Simulation summary

| Formula | Case | Method | Remark | Result |
|---|---|---|---|---|
| NiSi2 thermal ALD (substrate: Si-terminated NiSi2(111), first pulse: Ni(tmeda)Cl2, second pulse: SiH4) | doses: 10 Pa for 2 s then 100 Pa for 10 s, with 5 s purges, tmeda: tetramethylethylenediamine | a mean-field microkinetic model on r²SCAN+rVV10//rev-vdW-DF2 (worse than guessing on published processes) | this model missed its lab check; growth from the precursor alone may be false; the model has no sink for the precursor's carbon, so any that stays limits growth; some by-products' volatility is assumed; the precursor may be bound too weakly, as this method favours another spin; saturation is unsure, as dense layers rebuild the surface; no growth of NiSi2; that may be false, as this functional puts deposition too far uphill; not yet steady | net Ni growth per cycle (100 °C) 0.00 atoms/nm²; net Si growth per cycle (100 °C) 0.00 atoms/nm² |
| amorphous InGaZnO4 | Zn atom (bonded to 4 O and 1 H; to 4 O without the defect; 1.82 Å from the defect) at an O vacancy holding one H (charge +1; as H on metal; the missing O was bonded to 1 Ga and 2 Zn; nearest metals Zn at 1.8 Å, Zn at 2.6 Å, Ga at 3.5 Å, Zn at 3.6 Å and Zn at 3.6 Å) | HSE06 on r²SCAN geometries | such values missed their lab check; a learned potential made the glass; includes a lasting rearrangement of the glass | quadrupole coupling C_Q of ⁶⁷Zn -20.0 MHz |
| pristine (100) surface of TiN | reaction RuO4 → RuO3* + O* at a full inhibitor layer of N,N-dimethylaniline (bound by PhNMe2 → C8H10N* + ½ H2; 2.2 per nm²), less one molecule per cell,, 1.78 nm² supercell | rev-vdW-DF2//r²SCAN+rVV10 | not checked against measurements; its electronic state is in doubt; other bonds change too | reaction energy (from the separated reactants to the adsorbed products) -7.72 eV |
| bare amorphous HfO2 | etch step *OH + *OH → *O + H2O(g) (H2O forming from OH and a neighbouring OH; once the site has reacted with 2 HF), 1.19 nm² cell | RPBE//r²SCAN+rVV10 | not checked against measurements; a better way to the gas may need less; one patch of a glass that a learned potential made; the initial surface may have a lower form | overall barrier (largest rise from any state to a later one, desorption included) 1.58 eV |